amorphous SiO2 (4.1 OH/nm²), etch step (*O)2SiF(OH) + HCl(g) → (*O)2SiClF + H2O(g) (HCl replacing OH), starting geometry around one Si atom: Si-F bond of 1.59 Å, Si-O bonds of 1.59, 1.61 and 1.63 Å, in a cell of 1.45 nm² by transition-state theory on ωB97M-V//r2SCAN+rVV10 with a CCSD(T) cluster correction (remark: r2SCAN+rVV10 missed its lab check on barriers; one patch of a glass that a learned potential made; one site of one small amorphous model; the reference surface relaxed to a lower form; the surface is metastable, as it has a lower form) -> log10 of the reaction rate per free site (s⁻¹) from the gas at 1 Torr and 25 °C -10.1, log10 of the reaction rate per free site (s⁻¹) from the gas at 1 Torr and 250 °C -4.9, log10 of the reaction rate per free site (s⁻¹) from the gas at 1 Torr and 600 °C -2.1, log10 of the rate constant (s⁻¹) from the adsorbed state at 25 °C -5.0, log10 of the rate constant (s⁻¹) from the adsorbed state at 250 °C 2.0, log10 of the rate constant (s⁻¹) from the adsorbed state at 600 °C 5.7
Si(111) with one H on each top Si atom, etch step (*Si)3SiH + HCl(g) → (*Si)3SiCl + H2(g) (HCl replacing H), surface unit cell of 1.15 nm² by transition-state theory on RPBE//r2SCAN+rVV10 (remark: r2SCAN+rVV10 missed its lab check on barriers) -> log10 of the reaction rate per free site (s⁻¹) from the gas at 1 Torr and 25 °C -23.4, log10 of the reaction rate per free site (s⁻¹) from the gas at 1 Torr and 250 °C -12.0, log10 of the reaction rate per free site (s⁻¹) from the gas at 1 Torr and 600 °C -5.8